Calculated properties

With PBEsol on HSE06 geometries, we obtain for a substitutional Cu impurity at the Zr site in monoclinic ZrO₂ (charge +1, spin 1, about C1 symmetry, nucleus: Zr with 7 O at 2.04 to 2.36 Å, 2.36 Å from the atom with the most spin) (remark: hardly checked against measurements for such a metal; a lower, rearranged state exists; the isotropic part is numerically unsure by about 3 MHz; the isotropic part lacks core polarization) an isotropic component of the ⁹¹Zr hyperfine tensor of 6.47 MHz. With r2SCAN on HSE06 geometries, we obtain for a defect pair of an O vacancy and a substitutional F impurity at the O site in HfZrO₄ (space group Pc) (polar orthorhombic phase, Hf and Zr in alternate (001) planes, charge 0, spin 1/2, on the O site with 2 Hf and 1 Zr at a mean 2.11 Å and the O site with 2 Hf and 2 Zr at a mean 2.19 Å, about C1 symmetry, nucleus: Zr with 6 O at 2.05 to 2.27 Å, 3.53 Å from the atom with the most spin) (remark: hardly checked against measurements for such a metal; much of the isotropic part may be the PAW potential's error; the isotropic part is numerically unsure by about 3 MHz; the orbital term is left out, and may be large; the isotropic part lacks core polarization; in a test radical the isotropic part was over 25% off the all-electron value) an isotropic component of the ⁹¹Zr hyperfine tensor of -20.4 MHz.